* beta-Si3N4 in P63/m, Pt on Si's site, charge -1, spin 1/2, about C1 symmetry, nucleus: N with 3 Si at 1.74 to 1.78 Å, 3.04 Å from the atom with the most spin: hybrid DFT (HSE06) PAW-sphere p spin population of the atom 0.020 electrons
* am-Al$_2$O$_3$ with a surface OH concentration of 7.2 per nm², O atom (bonded to H and C; accepting an H bond from O, donating an H bond to O) of intact adsorbed tBuCOOH, areal coverage of 0.90 per square nanometer: r2SCAN+rVV10 (remark: one small patch, and a learned potential made the glass; the surface is metastable, as it has a lower form) bond length d(O-H) 1.03 Å, bond length d(O-C) 1.31 Å, H···A contact length of the accepted hydrogen bond (D = O) 2.19 Å, H-to-acceptor separation in the H bond donated to oxygen 1.52 Å, height relative to the topmost heavy atom of the surface before adsorption 0.0 Å
* Ru(0001) (clean surface), surface Ru atom (bonded to H and 9 Ru; level with the adsorbate-free surface's top heavy atom; one of 6 alike) beside reacted GeH4 (split into GeH (on Ru) and 3 × H (on Ru)), areal coverage of 0.99 per square nanometer: r2SCAN ΔSCF on r2SCAN+rVV10 geometries (remark: its lab check passed, but had no case like this; other products may be lower) Ru 3d5/2 binding energy (referenced to the Fermi level, calibrated to one measured line) 279.70 eV, XPS chemical shift of Ru 3d5/2 from the substrate component -0.30 eV, initial-state contribution to the Ru 3d5/2 core-level shift relative to the substrate peak -0.22 eV, final-state contribution to the Ru 3d5/2 core-level shift relative to the substrate peak -0.08 eV
* interstitial O in a non-crystalline In-Ga-Zn mixed oxide (In:Ga:Zn = 3:1:2 by moles of metal), peroxide dumbbell when relaxed at charge 0, O–Zn 2.16 Å and O–In 2.21/2.40 Å at one end, O–In 2.12/2.25 Å at the other, ε$_F$ at CBM, vs. ½O$_2$: hybrid DFT (HSE06) (remark: a learned potential made the glass; not checked against measurements, and a related check on crystals missed; a single hole may be bound too weakly; one site in one model; includes a lasting rearrangement of the glass) E^f (q = -1) 0.16 eV
* low-density non-crystalline InGaZnO$_4$ (mass density 4.75 g/cm³), Zn atom (bonded to 4 O at 1.91 to 2.06 Å), quenched sample no. 5, free of defects: r2SCAN with semicore states (remark: such values missed their lab check; a learned potential made the glass) ⁶⁷Zn quadrupole coupling constant (C_Q) -20.8 MHz
* B$_2$CLu in Pbam, #55, r²SCAN geometry, c < a < b setting: hybrid DFT (HSE06) (ρ₀λ)_a, constant mean free path 21.2 ×10⁻¹⁶ Ω m², resistivity–mean free path product for transport along b, constant-λ approximation 28.3 ×10⁻¹⁶ Ω m², ρλ along the c axis at constant λ 12.8 ×10⁻¹⁶ Ω m², ρλ product (constant mean free path, from the direction-averaged conductivity) 18.6 ×10⁻¹⁶ Ω m²
* gas-phase dissociative ionization e⁻ + InCl3(NMe3) → InCl3⁺ + NMe3 + 2 e⁻: B2GP-PLYP-D3(BJ)//ωB97X-D3(BJ) (remark: not checked against measurements) thermodynamic energy threshold E$_{thr}$ at 0 K 12.67 eV
* gas-phase reaction MoOBr4 + SiH4 → Mo(O)HBr3 + SiH3Br: PBE0-D3(BJ) (remark: not checked against measurements) one-step enthalpic barrier at 298 K, measured from the isolated reactants 73.7 kJ mol⁻¹, ΔS‡ (298 K, 1 bar), one step, relative to separated reactants -141 J/(mol K)
* Si(100)(2×1) with 0.5 ML OH and 0.5 ML H paired on each dimer, with OH confined to one side of the row, Hf atom (bonded to 4 Br, and to O of the surface) of intact adsorbed HfBr4, areal coverage of 0.85 per square nanometer: r2SCAN ΔSCF on r2SCAN+rVV10 geometries (remark: its lab check passed, but had no case like this; its calibration, in a metal, may not carry over; less sure, as electrons probably drifted into a level that the hole pulls down; less sure for a transition metal in a compound) Hf 4f7/2 binding energy (referenced to the vacuum level of the adsorbate-free surface, calibrated to one measured line) 21.83 eV
* monoclinic arsenic(III) selenide in P2$_1$/c, #14, bromine replacing selenium, site 4e (2 × As, mean bond length 2.43 Å): hybrid DFT (HSE06) nearest-neighbour Br–As distance, charge state +1 2.41 Å, bromine displacement from the lattice site in the +1 charge state 0.12 Å, nearest-neighbour Br–As distance, charge state 0 2.43 Å, bromine displacement from the lattice site in the 0 charge state 0.45 Å, nearest-neighbour Br–As distance, charge state -1 2.87 Å, bromine displacement from the lattice site in the -1 charge state 1.07 Å
* 3C-SiC in F-43m, Fe on Si's site, in its lowest form at each charge: DFT (r2SCAN) (remark: the spin is unsure; not checked against measurements) relaxation volume at charge +1, Fermi level at the top of the valence band 0.1 Å^3, relaxation volume at charge +1, Fermi level at the bottom of the conduction band -0.3 Å^3, lower bound over defect orientations of the formation energy change per unit tensile biaxial strain in the (001) plane, charge +1, Fermi level at VBM -11 meV/%, biaxial strain coefficient of the defect formation energy ((001) plane, tensile positive), highest value over all orientations, charge state +1, Fermi energy at the valence-band edge 15 meV/%, minimum ∂E$_{form}$/∂ε over orientations, uniaxial tension along [110] with lateral relaxation, charge state +1, Fermi level at E$_v$ -6 meV/%, formation energy change per unit tensile strain under [110] uniaxial stress, highest value over orientations, q = +1, E$_F$ at the valence band maximum 8 meV/%
* dissociation of an isolated ZnCl$_2$(C$_2$H$_4$) molecule into ZnCl(C$_2$H$_4$) and Cl⁻ upon capture of a free electron: r2SCAN-D4//ωB97X-D3(BJ) (remark: not checked against measurements) thermodynamic energy threshold E$_{thr}$ at 0 K 0.47 eV
* Cr_Pt point defect in suspended monolayer 1T-PtSe$_2$: hybrid DFT (HSE06) (remark: r2SCAN+rVV10 and HSE06 give different structures; such sites, shapes and spins missed their lab check) nearest-neighbour Cr–Se distance in charge state +1 2.57 Å, atomic charge of Cr by Bader partitioning, total charge +1 1.21 e
* carbon in Fd$\bar{3}$m, #227, hydrogen at an interstitial site, charge state -1: DFT (r2SCAN) smallest eigenvalue of the on-site force-constant matrix of H 7.6 eV/Å², middle eigenvalue of the on-site force-constant matrix of H 7.6 eV/Å², maximum principal value of the onsite force-constant tensor Φ$_{ii}$ of the hydrogen atom 20.7 eV/Å²
* gas-phase electron-impact dissociative ionization MnOBr$_2$ + e⁻ → MnOBr⁺ (rearranged) + Br + 2e⁻: PBE0-D3(BJ)//ωB97X-D3(BJ) (remark: not checked against measurements) thermodynamic energy threshold E$_{thr}$ at 0 K 11.82 eV
* vacancy-compensated Y-doped Hf$_{0.5}$Zr$_{0.5}$O$_2$ (monoclinic, P21/c) with 6.25% Y on cation sites and 1.56% vacancies on O sites, in-plane cell vectors of the polar phase's (111) plane scaled by +3% biaxial strain, own orientation of lowest energy, one special quasi-random Hf$_{15}$Zr$_{15}$Y$_2$O$_{63}$ cell: HSE06 on r2SCAN+rVV10 geometries (remark: not checked against measurements) ΔE$_{HOMO}$ relative to the polar Pca2_1 film, aligned at the anions -0.16 eV, conduction band edge relative to that of the polar Pca21 film, with levels aligned at the anions 0.19 eV